Calculated properties

formula & case & functional & remark & length of the new Ga-Cl bond in the product [Å] & length of the new N-H bond in the product [Å] \\
\hline
GaN(10-10), with one F on each top Ga and one H on each top N & etch step *Ga + *NH + HCl(g) + H2O(g) → *Ga-Cl + *NH-H + H2O(g) (HCl splitting its H-Cl bond over Ga and NH, with H2O as the proton's relay), 0.99 nm² cell & r2SCAN+rVV10 & the product has a lower form & 2.22 & 1.03 \\